We ran DFT (LDA) on ordered MoSe$_{1.5}$Te$_{0.5}$ in P3m1, trigonal (ε$_{biax}$ = -1% in the (0001) plane) and found that its conduction-band effective mass is 0.48 m₀.
When monoclinic ordered In0.5Ga0.5AlO3 in Cm, No. 8 is calculated with DFT-PBE, the conduction-band effective mass is 0.29 m₀.
We ran DFT-PBEsol on Y$_{3}$CF$_{5}$ in P$\bar{6}$2m, hexagonal and found that its conduction-band effective mass is 0.59 m₀.
We ran TPSS on TiSnS4 in P-3m1 (+2.4% biaxial strain in the (0001) plane) (remark: doubtful: the gap is so narrow that the bands may be inverted) and found that its conduction-band effective mass is 0.77 m₀.
When wolframite-type ScNbO$_{4}$ (ε$_{biax}$ = -1% in the (001) plane) is calculated with DFT-PBEsol, the conduction-band effective mass is 1.70 m₀.
When Cs$_{2}$TiCl$_{6}$ in Fm$\bar{3}$m, cubic is calculated with WC, the conduction-band effective mass is 2.43 m₀.
We ran DFT-PBE on Ga$_{3}$PAs$_{2}$ in P3m1, trigonal (2 GPa) and found that its conduction-band effective mass is 0.17 m₀.
When Se in P3$_{1}$21, trigonal is calculated with DFT (LDA) (remark: doubtful: the gap is so narrow that the bands may be inverted), the conduction-band effective mass is 0.05 m₀.
When ordered LaI$_{1.5}$Br$_{1.5}$ in P$\bar{6}$, hexagonal is calculated with DFT-PBEsol, the conduction-band effective mass is 1.79 m₀.
When monoclinic ZnGeSi2O7 in C2 is calculated with DFT-PBEsol, the conduction-band effective mass is 0.38 m₀.
When GeSi2O6 in C222 is calculated with DFT-PBEsol, the conduction-band effective mass is 0.54 m₀.
When WMoS4 in R3m (+2.25% biaxial strain in the (0001) plane, other dimensions held) is calculated with GFN1-xTB (tight binding) (remark: doubtful: it relaxed to a cell whose proportions differ from the given one's by over 8%), the conduction-band effective mass is 0.79 m₀.
We ran DFT-r2SCAN on HgZn$_{5}$S$_{6}$ in Pm, monoclinic and found that its conduction-band effective mass is 0.18 m₀.
We ran DFT-r2SCAN on W2S3Se in P3m1 and found that its conduction-band effective mass is 0.45 m₀.
We ran RPBE on Ba$_{2}$OBr$_{2}$ in Cmmm, orthorhombic and found that its conduction-band effective mass is 0.72 m₀.
When HfZrGe2O8 in Cm is calculated with DFT-PBE, the conduction-band effective mass is 0.62 m₀.